Calculations on Fe_{Co} in Zr2Co6B [Fm-3m] (1 in 24) with r²SCAN yield an a of 7.529 Å, a ⟨dNN⟩ at the dopant site of 1.972 Å and a change in average atomic volume of 0.285 %. With r²SCAN, we obtain for Lu_{Pt} in MgAgAs-type TiPtGe (6.25% Lu) an a of 5.993 Å. With HSE, we obtain for rubidium incorporated on the potassium sublattice (9-fold site) in potassium indium bromide (KInBr3) [P-3] (1 out of 8) an a of 8.704 Å, a cell parameter along the c axis of 11.05 Å, an average distance from the dopant site to its 9 nearest neighbors of 3.655 Å and a change in average atomic volume of 0.841 %. Calculations on Ti2Pt2In [P4/mbm] with r²SCAN yield an a of 7.365 Å, a cell parameter along the c axis of 3.156 Å, a mass density of 11.65 g/cc, an average nearest-neighbor distance of 2.688 Å and a minimum interatomic distance of 2.639 Å.